DFT results

According to MS0, Al2 Au2 Dy1 (P4/nmm) has a near-Fermi-level density of states (DOS, window half-width ≈ 0.2 eV) of 1.322 states/eV per atom, a spin polarisation of the electronic states near the Fermi level of -70.16 % and a largest on-site spin moment of 4.409 μ_B.
At the HSE06 level, the (110) surface plane of Al2 Cu1 Ni1 (Fm$\bar{3}$m) (t$_{film}$ = 6.2 Å) (remark: doubtful) shows a work function Φ of 4.86 eV.
At the PBEsol level, a neutral Ge monovacancy (next to 2 Ge and 2 Sn) in Ge1 Sn1 (Cm) (36-atom supercell) shows a near-Fermi-level density of states (DOS, window half-width ≈ 0.4 eV) of 0.247 states/eV per atom.
According to v2-sregTM, a Cl-for-Te substitution (site 2 of 3) in a sheet of Ta2 Te3 (site fraction 1/18) has a work function Φ of 4.74 eV.